Computed values

formula; space group; system; functional; cell volume per atom [Å³/atom]
Ir2RuSc3P3; Amm2; (010) biaxial strain, ε = -1%; LDA; 14.3
HgCdSSe; P3m1; uniaxially strained by +1.6% along [0001]; LDA; 26.1
Ge3C; P3m1; at 12 gigapascals; LDA; 15.0
NbTaN2; P-6m2; -; PBE; 10.7